Computed values

monoclinic hafnium(IV) oxide in P2₁/c, Hᵢ-Fᵢ pair, charge +1, spin 1/2, about C1 symmetry, nucleus: F with 2 O at 2.12 to 2.29 Å and 3 Hf at 2.22 to 2.48 Å, part of the defect, 2.12 Å from the atom with the most spin | r²SCAN on HSE06 geometries (remark: in a test radical the isotropic part was over 25% off the all-electron value) | Fermi contact hyperfine constant for ¹⁹F: 335 MHz | anisotropic ¹⁹F hyperfine constant b (A∥ = a + 2b): 161 MHz
gas-phase dissociative ionization e⁻ + SiMe3(O2CH) → SiMe2(O2CH) + CH3⁺ + 2 e⁻ | r²SCAN-D4//ωB97X-D3(BJ) (remark: not checked against measurements) | 0 K thermochemical limit for the reaction: 13.80 eV